Calculated properties

- regular O atom (as a self-trapping site) near the interface of amorphous HfO2 on amorphous In3GaZn2O8, 6.2 Å into the amorphous HfO2 from interface 2, at a site bonded to 2 Hf: TASK (remark: one site in one model; the same calculation in HSE06 missed its lab check) effective electron correlation energy, U_eff, of the defect in charge state +1 -0.11 eV
- interstitial O in amorphous In-Zn oxide (In:Zn = 1:2), at a site where it rests at charge 0 as a peroxide ion, with O bonded to Zn at 2.04 Å, Zn at 2.05 Å, Zn at 2.11 Å, and O bonded to Zn at 2.01 Å, Zn at 2.02 Å: HSE06 hybrid DFT (remark: a learned potential made the glass; not checked against measurements, and a related check on crystals missed; a single hole may be bound too weakly; one site in one model) effective correlation energy U_eff -0.79 eV